Calculations on Ti4Mn3Fe (I4/mmm) (-1.6% uniaxial strain along [001]) with r2SCAN yield an average lateral strain of 0.394 %.

Calculations on Ti<sub>3</sub>TaC<sub>2</sub>N<sub>2</sub> (R-3m, no. 166) with PET-OMAD-S (machine-learned potential) yield a B<sub>0</sub> of 262 GPa.